First-principles data

DFT-LDA predicts that CaFe2Al3 (P4/mmm) (in the unit cell of CaRu2Al3) has a DOS within ~0.2 eV of E_F of 1.016 states/eV per atom, a spin polarization ratio near the Fermi energy of -51.20 % and a highest spin moment of any atom of 0.487 Bohr magnetons.